We ran r2SCAN+rVV10 on bis(ethylcyclopentadienyl)ruthenium adsorbed on Si₀.₅Ge₀.₅(100) with Si–Ge dimers each carrying OH on the Si and H on the Ge, the OH alternating sides along the row (lateral cell area: 1.22 nm²) (remark: one random arrangement of the alloy) and found that its closest C···H contact, C of the molecule to H of the surface is 2.09 Å. We ran r2SCAN+rVV10 on tricarbonyl(trimethylenemethane)ruthenium adsorbed on a full inhibitor layer of (dimethylamino)trimethylsilane (bound by SiMe3(NMe2) + H* → SiC3H9* + C2H7N; 2.3 per nm²), less one molecule per cell, on hydroxylated rutile SnO₂(110) with terminal and bridging OH at 4.7 and 4.7 per nm² respectively (lateral cell area: 1.29 nm²) (remark: sensitive to the slab's thickness) and found that its closest C···H contact, C of the molecule to H of the surface is 2.48 Å, its height of the precursor Ru atom above the topmost heavy atom of the undisturbed layer is 1.1 Å and its net QTAIM (Bader) charge of the adsorbed species is 0.00 e. We ran r2SCAN+rVV10 on bis(cyclopentadienyl)ruthenium adsorbed on TiN(111) surface with 1 ML of NH at the lattice positions of the next N layer (lateral cell area: 0.93 nm²) and found that its closest C···H contact, C of the molecule to H of the surface is 2.50 Å and its net QTAIM (Bader) charge of the adsorbed species is -0.01 e. We ran r2SCAN+rVV10 on tricarbonyl(trimethylenemethane)ruthenium adsorbed on a full inhibitor layer of pinacolborane (bound by HBpin + H* → BC6H12O2* + H2; 1.7 per nm²), less one molecule per cell, on amorphous Si₃N₄ surface with 4.3 NH₂ nm⁻² and 4.3 NH nm⁻² (lateral cell area: 1.16 nm²) (remark: one patch of a glass that a learned potential made; the slab has a lower form) and found that its closest C···H contact, C of the molecule to H of the surface is 2.33 Å, its height of the precursor Ru atom above the topmost heavy atom of the undisturbed layer is -1.3 Å and its net QTAIM (Bader) charge of the adsorbed species is -0.01 e.